Simulation summary

* As2 Mg3 P2 Sb2 in Cmm2, +1% uniaxial strain along [010]: DFT-r2SCAN longest distance from As to its first shell of neighbours 2.800 Å, mean transverse strain -0.353 %
* Al2 As5 In3 in Cm, -1.5% biaxial strain in the (100) plane: DFT-PBE longest distance from As to its first shell of neighbours 2.668 Å, strain normal to the (100) plane 1.052 %
* Al2 As4 Ga3 In1 P2 in P1, -1% uniaxial strain along [100]: DFT-PBEsol longest distance from As to its first shell of neighbours 2.600 Å, mean transverse strain 0.254 %
* Al2 As5 Ga2 In1 in Cm, -2% uniaxial strain along [010]: DFT-PBE longest distance from As to its first shell of neighbours 2.657 Å, mean transverse strain 0.477 %